When n-type conduction in Ga4GeSb2Te (#121) is calculated with HSE06 with spin–orbit coupling, the Seebeck coefficient at 300 K (doping 1e+18 per cm³) is -332 μV/K, the Seebeck coefficient at 300 K (doping 1e+19 per cm³) is -154 μV/K and the Seebeck coefficient at 300 K (doping 1e+20 per cm³) is -56 μV/K.
We ran HSE06 with spin–orbit coupling on holes in AlGeTe3 (P-31m) and found that its Seebeck coefficient at 300 K (doping 1e+18 per cm³) is 415 μV/K, its Seebeck coefficient at 300 K (doping 1e+19 per cm³) is 227 μV/K, its Seebeck coefficient at 300 K (doping 1e+20 per cm³) is 94 μV/K and its Seebeck coefficient at 300 K (doping 1e+21 per cm³) is 70 μV/K.